Computed values

Compound, Space group, System, Method, Remark, Result
wurtzite gallium nitride, -, "Be-Mg pair (Be_Ga–Mg_Ga), net spin 0 μB at charge 0 and 1 μB at charge -1", DD-r2SCAN, one charge is never the lowest (negative U); the spin is unsure; from an extrapolated curve; such values missed their lab check, "relaxation energy in charge state 0, from the equilibrium geometry of charge state -1 0.67 eV"
4H-silicon carbide, P6_3mc, "Mg-vacancy pair (Mg_Si–Vac_Si), on the quasi-cubic site of Si and the quasi-cubic site of Si, net spin 0 μB at charge 0 and 1 μB at charge -1, in a metastable form at charge 0", hybrid DFT (HSE06), the same atoms are lower as another defect; may be a broken-symmetry spin state; such values missed their lab check, "relaxation energy in charge state 0, from the equilibrium geometry of charge state -1 0.31 eV; Huang–Rhys factor in charge state 0, starting from the geometry of charge state -1 5.2; accepting-mode phonon energy ħΩ for charge state 0, along the 0/-1 configuration coordinate 49 meV; relaxation energy in charge state -1, from the equilibrium geometry of charge state 0 0.39 eV; Huang–Rhys factor in charge state -1, starting from the geometry of charge state 0 6.0; accepting-mode phonon energy ħΩ for charge state -1, along the 0/-1 configuration coordinate 57 meV"
monoclinic hafnium oxide, -, "Si-Si pair (Si_Hf–Si_Hf), net spin 1 μB at charge +1 and 0 μB at charge 0", hybrid DFT (HSE06), from an extrapolated curve; such values missed their lab check, "relaxation energy in charge state +1, from the equilibrium geometry of charge state 0 1.26 eV; Huang–Rhys factor in charge state +1, starting from the geometry of charge state 0 38"